Computed values

| Formula | Space group | Case | Method | Remark | Result |
|---|---|---|---|---|---|
| bare (110)-oriented tantalum surface | - | C atom (in C8H13Pt; bonded to H, 2 C and Pt, and to Ta of the surface) of reacted Pt(MeCp)Me3 (split into C8H13Pt (on Ta) and CH3 (on Ta)), surface concentration Γ = 0.81 nm⁻² | PBEsol ΔSCF on r2SCAN+rVV10 geometries | its lab check passed, but had no case like this; other products may be lower | core-level C 1s binding energy (from the Fermi level, calibrated to one measured line) 284.47 eV |
| BaF<sub>2</sub>(111) surface | - | reaction BaCl* + F* → Ba vacancy + BaFCl(g) at a top Ba atom (originally bonded to 7 F), 1.48 nm² supercell | RPBE//r2SCAN+rVV10 | not checked against measurements | desorption energy of the etch product 4.20 eV |
| bare wurtzite ZnO(10-10) | - | ordered monolayer of the alcohol C10H5F17O (R-OH → RO* + H*, R = 1H,1H,2H,2H-perfluorodecyl, H* on a surface anion), 1.99 molecules per nm², 1 per cell | BEEF-vdW on rev-vdW-DF2 geometries | this kind of calculation missed its lab check; such changes were mostly too negative | change in work function on coating (the step in the vacuum level, with no band bending) -0.45 eV |
| Pb2ZrTiO6 | R3m | Pt on Zr's site | r2SCAN | the spin is unsure | local moment on the Pt atom (charge +2, in its PAW sphere) 0.50 μB |
| reaction Ru(cyclo[CCHCHCHCHCH])(chd)* → Ru(chd)* + cyclo[CCHCHCHCHCH]* on Al/Ru-terminated RuAl(110) | - | chd: 1,3-cyclohexadiene | harmonic transition-state theory on rev-vdW-DF2 | this method missed its lab check on barriers | log10 of the backward rate constant in s⁻¹ (300 °C, per site at unit coverages) 4.5 |
| amorphous Ga-Zn oxide (Ga:Zn = 5:1) | - | Ga atom (bonded to 4 O; 3.62 Å from the defect) at interstitial H (charge -1; as H on metal; nearest metals Ga at 1.6 Å, Ga at 1.6 Å, Ga at 2.9 Å, Ga at 3.0 Å and Ga at 3.3 Å) | r2SCAN | not checked against measurements; a learned potential made the glass; usually not the lowest form at this charge; without the cell's charged background, about 0.2 eV higher per unit of positive charge; with the core hole its sign may differ | initial-state Ga 1s binding-energy shift (relative to its element's mean in the defect-free film) 0.10 eV; initial-state Ga 1s binding-energy shift (relative to the same atom without the defect) 0.02 eV |
| reaction MoH2Cp2* → MoH2(cyclo[CCHCHCHCH])(Cp)* + H* on Mo/Si-terminated tetragonal MoSi2(110) | - | - | rev-vdW-DF2 | this method puts whole depositions too far uphill; an adsorbate's ring lies on the surface, and has nearly left its metal | reaction energy (each species adsorbed separately) -0.80 eV |
| transition state of the gas-phase ligand exchange NiH(tmeda)Cl + AlH3 → NiH2(tmeda) + AlH2Cl | - | singlet path, step 2 of 2; tmeda: tetramethylethylenediamine | ωB97X-D3(BJ) | - | magnitude of the imaginary frequency 242 cm-1; Ni-Al distance (additional bond between the two reactants) 2.52 Å; Ni-Al Mayer bond order (additional bond between the two reactants) 0.32; total Hirshfeld charge on the first reactant's atoms 0.13 e |